Computed values

Within r²SCAN+rVV10, In2SnTa2O6 (No. 63) is found to have a net magnetization of 0.0 μ_B/atom. Zr3Nb2 (R-3m) was studied in r2SCAN meta-GGA, where its average interband ε2 from 800 to 2500 nm equals 55.6, its ⟨σ_abs⟩/V over the 700–1350 nm band for a small sphere in H₂O equals 3.8 μm² per μm³ and its ⟨σ_abs⟩/V over the 400–700 nm band for a small sphere in H₂O equals 15.4 μm² per μm³. Sr7LaO8 (Fm-3m) was studied in DFT (PBEsol), where its line resistivity at 8 nm linewidth and 300 K (square cross-section) equals 73.2 micro-ohm cm. InTaCl3 (No. 148) was studied in r2SCAN meta-GGA, where its ΔHf equals -1.2 eV per atom. orthorhombic zinc monoarsenide (temperature: 300, bands: hse06, carriers: electrons, doping: 19) was studied in strained cells' levels (r²SCAN, without spin-orbit coupling), where its deformation potential constant E1 for electrons equals 2.6 eV. Within Boltzmann equation in PET-MAD, on a structure that the potential relaxed and DFT didn't, PtSnS (No. 61) (temperature: 300) is found to have a wave-like tunneling fraction of κL at 300 K from the Boltzmann transport equation with a machine learning potential of 0.51 %, a 4ph share of the total scattering rate of heat-carrying phonons at 300 K (phonon BTE with an ML potential) of 4.3 %, a mean free path above which phonons carry half of the heat at 300 K (Boltzmann transport, machine-learned potential) of 107.9 nm, a phonon thermal conductivity along a at 300 K from the BTE with MLIP force constants of 15.13 W/m-K, a MLIP-BTE κl ∥ b at 300 K of 17.33 W/m-K and a κph ∥ c (300 K, BTE, ML potential) of 9.28 W/m-K. K2NiO2 (No. 71) (temperature: 300) was studied in Boltzmann equation in PET-MAD, on a structure that the potential relaxed and DFT didn't, where its wave-like tunneling fraction of κL at 300 K from the Boltzmann transport equation with a machine learning potential equals 3.68 %, its 4ph share of the total scattering rate of heat-carrying phonons at 300 K (phonon BTE with an ML potential) equals 18.1 %, its mean free path above which phonons carry half of the heat at 300 K (Boltzmann transport, machine-learned potential) equals 7.5 nm, its phonon thermal conductivity along a at 300 K from the BTE with MLIP force constants equals 1.73 W/m-K, its MLIP-BTE κl ∥ b at 300 K equals 2.99 W/m-K and its κph ∥ c (300 K, BTE, ML potential) equals 15.02 W/m-K. HfOS (P213) (temperature: 300) was studied in Boltzmann equation in PET-MAD, on a structure that the potential relaxed and DFT didn't, where its wave-like tunneling fraction of κL at 300 K from the Boltzmann transport equation with a machine learning potential equals 1.54 %, its 4ph share of the total scattering rate of heat-carrying phonons at 300 K (phonon BTE with an ML potential) equals 3.1 %, its mean free path above which phonons carry half of the heat at 300 K (Boltzmann transport, machine-learned potential) equals 44.7 nm, its phonon thermal conductivity along a at 300 K from the BTE with MLIP force constants equals 8.83 W/m-K, its MLIP-BTE κl ∥ b at 300 K equals 8.83 W/m-K and its κph ∥ c (300 K, BTE, ML potential) equals 8.83 W/m-K. nitrosyl hexafluorophosphate (No. 1) was studied in the Bethe-Salpeter equation for an X-ray absorption spectrum (on r²SCAN's bands), where its O K-edge XANES first-peak cross section (BSE) equals 9.94 Mb. Al6As4O15 (C2/c) was studied in r2SCAN meta-GGA, where its calculated band gap equals 4.3 eV. Within r²SCAN+U, FeAl(BO3)2 (No. 148) is found to have a bulk modulus B of 211 GPa. K3(O2)I (P4/mmm) was studied in r²SCAN+rVV10, where its bulk modulus B equals 26 GPa. In2TaW3O12 (No. 224) was studied in r²SCAN+rVV10, for the best-conducting or the mean polarisation (remark: above a zero of ε1 at 1.74 eV that is too damped to count), where its energy of the lowest-lying plasmon mode for the most conducting or the mean polarization equals 6.91 eV. Ba6Sr4Mg2Ga2OsTa2W3O30 (No. 156) was studied in r²SCAN+U, where its theoretical density equals 7.41 g cm⁻³ and its decomposition energy (negative if stable) equals 84 meV per atom. BeSiP2 (No. 33) (temperature: 300) was studied in r2SCAN meta-GGA, where its maximum directional lattice thermal conductivity at 300 K from the Boltzmann transport equation with r2SCAN equals 106.32 W/m-K, its mean κ_lat at 300 K with no phonon–isotope scattering (r2SCAN phonon BTE) equals 104.80 W/m-K, its 4ph scattering rate Γ_4ph normalised by the total rate for heat-carrying modes at 300 K (BTE with r2SCAN force constants) equals 4.9 %, its phonon MFP at 50% of cumulative κL at 300 K from the Boltzmann transport equation with r2SCAN equals 500.4 nm, its κL along a at 300 K (BTE, r2SCAN) equals 106.32 W/m-K and its component of the lattice thermal conductivity tensor along b at 300 K (DFT-r2SCAN, BTE) equals 102.96 W/m-K. yttrium digermanate (No. 227) (temperature: 300) was studied in Boltzmann equation in PET-MAD, on a structure that the potential relaxed and DFT didn't, where its wave-like tunneling fraction of κL at 300 K from the Boltzmann transport equation with a machine learning potential equals 6.84 %, its 4ph share of the total scattering rate of heat-carrying phonons at 300 K (phonon BTE with an ML potential) equals 5.1 %, its mean free path above which phonons carry half of the heat at 300 K (Boltzmann transport, machine-learned potential) equals 56.0 nm, its phonon thermal conductivity along a at 300 K from the BTE with MLIP force constants equals 8.82 W/m-K, its MLIP-BTE κl ∥ b at 300 K equals 8.82 W/m-K and its κph ∥ c (300 K, BTE, ML potential) equals 8.82 W/m-K. Within first-order quasi-harmonic phonons in HSE06 (with r²SCAN's k-mesh correction), ordered Ga0.5Al0.5F3 (No. 148) is found to have a fraction of the positive contribution to thermal expansion canceled by modes with negative Grüneisen parameters at 300 K (HSE06) of 0.00 %, a linear thermal expansion coefficient along the a axis at 300 K (HSE06) of 30.7 ppm/°C, a coefficient of linear thermal expansion αb along b at 300 K calculated with the HSE06 hybrid functional of 30.7 ppm/°C, a thermal expansion coefficient along the c axis at 300 K (HSE06) of 2.6 ppm/°C, a minimum principal thermal expansivity at 300 K calculated with HSE06 of 2.6 ppm/°C and a HSE06 maximum directional coefficient of thermal expansion at 300 K of 30.7 ppm/°C. aluminium nitride (No. 216) (temperature: 300, grain: 20) was studied in Boltzmann equation in r²SCAN, where its isotropic average of the lattice thermal conductivity tensor at 300 K (Boltzmann transport, r2SCAN meta-GGA) equals 312.67 W/m-K, its r2SCAN BTE phonon thermal conductivity κph in the direction of poorest heat conduction at 300 K equals 312.67 W/m-K, its highest-to-lowest directional ratio of lattice thermal conductivity κl at 300 K obtained by solving the BTE with r2SCAN force constants equals 1.00, its mean fractional phonon linewidth at T = 300 K from r²SCAN Boltzmann transport calculations equals 0.18 %, its relative coherence contribution to the lattice thermal conductivity at 300 K (BTE, r2SCAN) equals 0.56 % and its isotropically averaged lattice contribution to the thermal conductivity for a crystallite size of 20 nm at 300 K (DFT, r2SCAN) equals 39.7 W/m-K. In the lab, AlN (hexagonal, P63mc) shows a thermal conductivity of 285 W/(m K). Within HSE06 hybrid DFT, TiTaRu4AlSi (No. 160) is found to have a calculated band gap of 0.6 eV. Ag3Cd3Ga11Te20 (R3) was studied in r²SCAN+rVV10, where its volume equals 30 Å3/atom. Within HSE06 hybrid DFT, AgCdGa6Te10 (No. 5) is found to have a calculated direct gap Eg^dir of 1.80 eV. Sc4In2O9 (No. 165) was studied in r2SCAN meta-GGA, where its electronic dielectric permittivity εel (r2SCAN meta-GGA) equals 4.33. Ti5MoGa2H2(101) surface (No. 123) was studied in r2SCAN meta-GGA, where its surface formation energy equals 2.0 J m-2. Within DFT (PBEsol), the (011) surface of alpha-PbO2-type GeO2 (Pbcn) is found to have a surface formation energy of 1.3 J m-2. Within r²SCAN+U, WBO4 (No. 141) is found to have a bulk modulus B of 277 GPa. Within HSE06 hybrid DFT, Cu2GaBSe4 (No. 82) is found to have a calculated direct gap Eg^dir of 2.11 eV and a calculated Eg (with SOC) of 2.04 eV. Within r2SCAN meta-GGA, CaAlTiN3(001) surface (No. 4) is found to have a surface formation energy of 1.4 J m-2. Within Meep, on r²SCAN+U with the gap of HSE06, WMoO6 (P21/c) is found to have a wire-grid extinction ratio (ER) at λ = 248 nm of 44.4 dB and a wire-grid transmittance T at λ = 248 nm of 39 %. CuPSe (No. 62) was studied in r2SCAN meta-GGA, where its theoretical density equals 4.97 g cm⁻³, its cohesive energy equals 3.45 eV per atom and its Fermi-level density of states equals 0.181 per eV per atom. Cu2(NH3)4SO4 (No. 114) was studied in r²SCAN+U, where its modulus of rigidity equals 10 GPa and its elastic modulus (E) equals 28 GPa. Li3BC2 (No. 12) was studied in r²SCAN, from the optical spectrum, where its intraband plasma energy ħω_p equals 4.88 eV. Within DD-RSH-CAM with spin-orbit coupling, Ba2Sc2O5 (No. 55) is found to have a calculated band gap of 5.4 eV.